Crystal; Symmetry; Functional; Incompressibility [GPa]
Cs2HfO3; Cmce, no. 64; r²SCAN; 27